When Mo diffusion in bulk hcp Ru is calculated with DFT (r2SCAN) (remark: this method missed its lab check), the energy difference between substitutional Mo and the most stable state of Mo there is 0.00 eV and the energy of the Mo–vacancy pair on the Ru lattice sites above the Mo ground-state configuration there is 2.81 eV.